First-principles data

crystal  system  method  remark  energy relative to the separated atoms at R = 0.7 Å [eV]  energy relative to the separated atoms at R = 0.8 Å [eV]  energy relative to the separated atoms at R = 0.9 Å [eV]  energy relative to the separated atoms at R = 1 Å [eV]  energy relative to the separated atoms at R = 1.1 Å [eV]  energy relative to the separated atoms at R = 1.2 Å [eV]
an isolated pair of neutral He and Rh atoms  lowest electronic state found, relative to the separate atoms  scalar-relativistic PBE0  not checked against measurements  65.56  39.19  23.65  14.23  8.494  5.029